First-principles data

With PBE+D3(BJ), we obtain for tetragonal CdLi2SiSe4 (space group I-4, #82) an electron effective mass of 0.26 m0.

With DFT (PBE), we obtain for ZrNiAl-type AlPdY a density of electronic states g(E) within roughly 0.2 eV on either side of the Fermi level of 0.682 states/eV per atom.

Calculations on β-Ge3N4 ([1-100] axis strained by +2.25%, remaining dimensions unchanged) with PET-OMAD-S (machine-learned potential) yield an E_strain of 5.565 meV per atom and a uniaxial stress (tension positive) of 6.377 GPa.

Experiment gives unstrained ZnS (8H, P63mc) a band gap of 3.83 eV. With TPSS, we obtain for 8H-ZnS ((10-10) in-plane biaxial strain of -1.5%) a calculated min. direct gap of 2.269 eV.

In experiments on SiC (α (6H), P63mc), the density is 3.2 g/cm³. Calculations on SiC (space group P63/mmc) with DFT (PBEsol) yield a D_calc of 3.966 g/cm3, a mean nearest-neighbor separation of 2.032 Å, an a-axis lattice constant of 2.859 Å, a unit cell dimension c of 4.743 Å and a shortest Si–X distance (X any atom) of 2.032 Å.

With r2SCAN meta-GGA, we obtain for Sr2AlNbO6 (space group P4/mmm) (on the lattice of Sr2FeNbO6) a mean nearest-neighbor separation of 2.115 Å and a mean distance d_avg of the 6 nearest atoms from the Al site of 2.000 Å.

With DFT (PBEsol), we obtain for rhombohedral InSc2Y2N5 (space group R3m, #160) ([0001] axis strained uniaxially by -0.75%) an electron effective mass of 0.34 m0.

Calculations on WReS2Se2 (space group P-6m2) with PBE+D3(BJ) yield a density of electronic states g(E) within roughly 0.2 eV on either side of the Fermi level of 0.443 states/eV per atom, a spin polarization near the Fermi level of 8.21 % and a maximum local spin moment of 0.324 μB.

With PET-OMAD-S (machine-learned potential), we obtain for trigonal Hf5TaCN5 (space group P3m1, #156) a formation energy per atom of -1.67 eV atom⁻¹.

With DFT-LDA, we obtain for trigonal Ti3WSe4Te4 (space group P3m1, #156) (same cell size and shape as WMo3Se4Te4) a density of electronic states g(E) within roughly 0.4 eV on either side of the Fermi level of 0.670 states/eV per atom.

Calculations on monoclinic Zn2MgO3 (space group Cm, #8) with PW91 (remark: doubtful: it includes the strain energy of another functional's geometry) yield a ΔE relative to the Imm2 configuration of 0.638 meV per atom.

Calculations on SnGeSi14 (space group P-42m) with PET-MAD-S 1.6 (machine-learned potential) yield a bulk modulus B0 of 82 GPa.

With HSE06 hybrid DFT, we obtain for rhombohedral Ge3Si3N8 (space group R3, #146) a calculated min. direct gap of 4.353 eV.

With PET-OMat-S (machine-learned potential), we obtain for trigonal GaInN2 (space group P3m1, #156) ((0001) in-plane biaxial strain of +1%) a mean atomic volume of 14.1 Å3/atom.

With r2SCAN meta-GGA, we obtain for cubic Si5Ge3 (space group P-43m, #215) a calculated min. direct gap of 0.699 eV.

With DFT (PBEsol), we obtain for orthorhombic TiZr2Hf2N5 (space group Immm, #71) ((010) in-plane biaxial strain of -1%) a mean atomic volume of 11.0 Å3/atom.